Calculated properties

h-BN [No. 194], point defect B_{N}, at the measured lattice, charge +1, spin 1/2, about C1 symmetry, nucleus: B with 3 N at 1.44 to 1.47 Å, 4.14 Å from the atom with the most spin by HSE06 (remark: the state is in doubt; in a test radical the isotropic part was over 25% off the all-electron value) => isotropic hyperfine parameter a for ¹¹B 8.12 MHz, axial part b of the boron-11 hyperfine tensor (where A∥ = a + 2b) 1.49 MHz
Pca2_1 Hf0.5Zr0.5O2(111) ferroelectric capacitor with Rh(111) electrodes under short-circuit boundary conditions, 6 cation planes thick, ordered alloy, fcc Rh strained to fit the film, abrupt single-domain model, polarization counted from cubic fluorite, with 1/2 F added for each outermost cation at its top interface by LDA on r2SCAN+rVV10 geometries (remark: not checked against measurements; rough, as the potential in the film isn't linear; such voltages were far off in lab checks, mostly with the wrong sign) => Vbi at D = 0 (top electron barrier minus bottom) 0.06 V
bare Mo(110), N atom (bonded to C and W, and to Mo of the surface; one of 2 alike) of intact adsorbed W(NtBu)2(NMe2)2, coverage 0.65 per nm² by r2SCAN ΔSCF on r2SCAN+rVV10 geometries (remark: its lab check passed, but had no case like this; partly dissociated, with a bond stretched by over 18%; at best metastable, as a reacted form is lower) => BE(N 1s) relative to the Fermi edge with single-line experimental calibration 396.90 eV
Ni2Al3 [P-3m1], Mo on Ni's site, rich limits set by the pure elements or spontaneous vacancies, ignoring other compounds by optB86b-vdW on r2SCAN geometries (remark: not checked against measurements) => Mo impurity formation energy in the Ni-rich limit, referenced to bulk Mo 3.13 eV, Mo impurity formation energy in the Al-rich limit, referenced to bulk Mo 1.58 eV
amorphous Ga-Zn oxide (Ga:Zn = 1:5), Ga atom (neighbours O at 1.84, 1.85 and 1.87 Å; H at 1.62 Å; nearest metal Zn at 2.95 Å; 1.62 Å from the defect) at an O vacancy holding two H (charge 0; as two H on metals; the missing O was bonded to 2 Ga and 1 Zn; nearest metals Ga at 1.8 Å, Zn at 2.0 Å, Ga at 2.8 Å, Zn at 3.2 Å and Zn at 3.3 Å) by LAK on r2SCAN geometries (remark: such values missed their lab check; a learned potential made the glass; includes a lasting rearrangement of the glass) => C_Q (e²qQ/h) of ⁷¹Ga -6.5 MHz, electric-field-gradient (EFG) asymmetry η 0.63
low-cristobalite SiO2(101) (single-silanol coverage: 4.9 nm⁻²), band of the torsion of OH bonded to Si (one mode per cell) at the reacting site before the step O-HfBr3* + H → O-HfBr2* + HBr (earlier: HfBr4 binds at O-H and loses Br as HBr), 1.6 nm² surface cell by PBEsol (remark: such values missed their lab check in r2SCAN+rVV10) => wave number (harmonic) 512 cm^-1
third transition state in the aqueous cleavage of the Zr-O bond of ZrF3-OSi(OH)3 (a cluster model of a silicate of Zr) by H3PO4, 3 further explicit waters, etchant at 1 mol/L, a path on which the metal first binds the new group; at this point: Zr-O breaks by ωB97M-V/SMD//B3LYP-D4 => WBI of the Zr–O bond to the leaving group 0.09, IAO net charge q(Zr) of the central atom 1.88 e, partial charge on the leaving oxygen from intrinsic atomic orbital analysis -0.88 e
thermal ALD of TiSi2 on Si-terminated C49-TiSi2(021) (axes a < c < b) from Ti(CH3)Cl3, then SiH3N(CH3)2, doses: 10 Pa for 2 s then 100 Pa for 10 s, with 5 s purges by a mean-field microkinetic model on optB88-vdW//rev-vdW-DF2 (worse than guessing on published processes) (remark: this model missed its lab check; the model has no sink for the precursor's carbon, so any that stays limits growth; no growth of TiSi2, with solid C favoured; that may be false, as this functional puts deposition too far uphill) => net Si growth per cycle at 400 °C 0.00 atoms/nm², net Ti growth per cycle at 400 °C 0.00 atoms/nm²
β-Si3N4(0001) slab with 6.0 NH2 and 6.0 NH surface sites per nm², reaction N-H* + AlH3(NEtMe2) → N-AlH2(NEtMe2)* + H2 (first ligand exchange), cell area 1.50 nm² by r2SCAN+rVV10 => ZPE correction to the activation energy relative to the adsorbed state -0.16 eV, zero-point energy correction to the transition-state energy relative to the separated reactants -0.08 eV, ΔZPE_ads (pre-reaction state) 0.08 eV, ΔZPE (separated reactants → separated products) -0.18 eV
CW2 [No. 162], chromium diffusion by exchange with a vacancy, replacing tungsten, with a tungsten-site vacancy as its partner by PBEsol on r2SCAN geometries => μ(Cr) in the lowest-energy state 0 μB
Sn-substituted AlSb (F-43m, 1.56% Sn occupancy on the Al site, 2.7×10²⁰ cm⁻³), periodic dopant array, charge state q = 0, cell fixed to the undoped r2SCAN+rVV10 lattice, no SOC by TASK on r2SCAN geometries (remark: not checked against measurements) => magnetic moment per dopant atom 0.86 μB, local magnetization on Sn 0.10 μB, magnetization on the sites adjacent to Sn 0.34 μB
ordered Hf0.5Zr0.5O2 [No. 7], point defect C_{O}, 2Hf+2Zr-coordinated O site (mean 2.19 Å), net spin polarization 0 μB in the +4 charge state and 1 μB in the +3 charge state, +4 state taken in its metastable configuration by HISS (remark: it has rearranged away from the named sites) => total mass-weighted distortion ΔQ (+4/+3) 3.15 amu^½ Å, max. atomic displacement, +4/+3 0.21 Å
NiAl(110) with 4.3 Br per nm² on its terrace, etch step *NiBr + *Br → NiBr2(g) (the Ni is an adatom, and takes Br from the terrace), 0.92 nm² cell by RPBE//r2SCAN+rVV10 (remark: not checked against measurements; a structure isn't fully relaxed) => reaction energy with the products still adsorbed -0.01 eV
BAs [F-43m], in compression along [100], other stresses relaxed by r²SCAN => relative volume change at 0.8% compressive strain -0.5 %, relative volume change at 2% compressive strain -1.2 %, relative volume change at 4% compressive strain -2.4 %, relative volume change at 6% compressive strain -3.4 %, relative volume change at 8% compressive strain -4.4 %, relative volume change at 10% compressive strain -5.2 %
a-GaZnO (Ga:Zn = 2:1), Zn atom (neighbours O at 1.94, 1.97, 1.97 and 2.34 Å; nearest metal Ga at 2.98 Å; 3.84 Å from the defect) at an O vacancy (charge +1; the missing O was bonded to 2 Ga and 1 Zn; nearest metals Ga at 1.7 Å, Zn at 2.3 Å, Ga at 3.1 Å, Ga at 3.3 Å and Ga at 3.4 Å) by HSE06 on r2SCAN geometries (remark: not checked against measurements; a learned potential made the glass; it may ionize in a larger cell; the isotropic part lacks core polarization; this form is never the stable one in HSE06) => ⁶⁷Zn Fermi contact coupling constant 20.9 MHz, ⁶⁷Zn hyperfine principal value (smallest in magnitude) 20.1 MHz, principal ⁶⁷Zn hyperfine coupling constant of intermediate magnitude 20.6 MHz, principal ⁶⁷Zn HFCC (largest in magnitude) 22.1 MHz
diamond cubic Si [Fd-3m], interstitial B, charge -1 by HSE06 (remark: rough, as its electronic state depends on the k-points) => on-site force constant of B along the softest direction 8.4 eV/Å², on-site IFC of B (intermediate axis) 10.4 eV/Å², on-site force constant of B along the stiffest direction 24.3 eV/Å²
the aqueous equilibrium [Bi(C2H3O2)(H2O)6]²⁺ + C2H3O2⁻ ⇌ [Bi(C2H3O2)2(H2O)5]⁺ + H2O, ligand, in any protonation state: acetate by ωB97M-V/SMD//B3LYP-D4 with no outer waters (remark: this method missed its lab check; the method's mean absolute error on like measurements is 9.3 log units) => decadic logarithm of the complexation constant at 25 °C 8.2, standard reaction Gibbs energy at 25 °C -46.6 kJ/mol
cubic O3Y2 [No. 206], Hf_{Y}-v_{O} complex, charge 0, spin 1/2, on the Y site with 6 O at a mean 2.28 Å, about C1 symmetry, nucleus: Y with 5 O at 2.27 to 2.34 Å, 3.92 Å from the atom with the most spin by r2SCAN on HSE06 geometries (remark: hardly checked against measurements for such a metal; the orbital term is left out, and may be large; the isotropic part lacks core polarization) => ⁸⁹Y isotropic hyperfine coupling constant -61.5 MHz, ⁸⁹Y dipolar hyperfine coupling constant T (A∥ = A_iso + 2T) -3.15 MHz
amorphous mixed oxide of indium, gallium and zinc in the atomic proportions 1:4:1, Ga atom (bonded to 5 O at 1.87 to 1.98 Å), defect-free quenched configuration #4 by r²SCAN (remark: such values missed their lab check; a learned potential made the glass) => C_Q (e²qQ/h) of ⁷¹Ga 9.4 MHz, electric-field-gradient (EFG) asymmetry η 0.34
dissociation of adsorbed SiH3N(CH3)2 into adsorbed N(CH3)2 and SiH3 on the Si-terminated NbSi2(10-12) surface precovered with 13.7 silicon atoms per nm², supercell area of 1.53 nm² by harmonic transition-state theory on RPBE//rev-vdW-DF2 (remark: the surface itself rearranges; the layer rearranges into a higher form than its reference, and a lower one may exist; the layer has a lower arrangement that the search missed) => log10 of the reverse rate coefficient in s⁻¹ per surface site at 300 °C, for unit coverages of the reacting species -1.8
CO adsorbed on a bare anatase TiO2(001) slab, molecular adsorption, coverage 0.78 nm⁻² by rev-vdW-DF2//r2SCAN+rVV10 (remark: the real surface's reconstruction is left out; the surface is metastable, as it has a lower form; a bond of the surface opens) => ΔE_ads (negative means binding) -1.32 eV
bare Al(111), ordered monolayer of the phosphonic acid C6H7O3P (R-PO(OH)2 → RPO3* + H2, R = phenyl), 4.84 molecules per nm², 2 per cell by r2SCAN+rVV10 on rev-vdW-DF2 geometries (remark: not checked against measurements; a thicker slab binds a little more weakly; the molecules pull a cation off the surface, and may etch it) => reaction energy per molecule relative to the uncoated surface and gas-phase molecules (negative = favorable) -4.32 eV
Si vacancy near the interface of coherently strained Si0.5Ge0.5 on a Si(001) substrate, 4.8 Å into Si from interface 1, 4-fold Si-coordinated site by HSE06 (remark: one site in one model; this method missed its lab check) => (-1/-2) charge transition level above the Si VBM 0.83 eV, trap level depth Ec − Et for the -1/-2 transition, relative to Ec of silicon 0.29 eV
amorphous InGaZnO4 (cooled at 3 K/ps), O atom (bonded to 2 Ga and 1 Zn; 2.92 Å from the defect) at an O vacancy (charge 0; the missing O was bonded to 1 In, 1 Ga and 1 Zn; nearest metals Ga at 1.6 Å, Zn at 1.6 Å, In at 1.9 Å, Ga at 3.5 Å and Ga at 3.6 Å) by r²SCAN (remark: such values missed their lab check; a learned potential made the glass) => nuclear quadrupole coupling constant C_Q of ¹⁷O 5.11 MHz, electric-field-gradient (EFG) asymmetry η 0.23